With rev-vdW-DF2, we obtain for Ta(CH3)Cl2 adspecies on the Si termination of TaSi2(10-12) (remark: the surface itself rearranges) a shortest bond from adsorbate Ta to surface Si of 2.59 Å, a shortest bond from adsorbate Ta to surface Ta of 2.94 Å, a shortest bond from adsorbate C to surface Ta of 2.56 Å, a shortest bond from adsorbate H to surface Ta of 2.23 Å, a shortest bond from adsorbate Cl to surface Ta of 2.57 Å and a Ta-C bond length within the adsorbate of 2.24 Å.